Simulation summary

SrNi3O4 (space group Pm-3n) by HSE06 hybrid DFT (remark: doubtful) => computed band gap 1.73 eV
trirutile-type nickel tantalate by HSE06 hybrid DFT => computed band gap 4.30 eV